DFT results

Q: What does GGA-PBEsol give for KAg$_{2}$PSe$_{4}$ in I$\bar{4}$2m?
A: The mean atomic volume is 25.2 Å³/atom.

Task: estimate the r2SCAN meta-GGA result for In4GaAsSb4 in R3m (at 4.5 GPa).
Answer: mean atomic volume 30.1 Å³/atom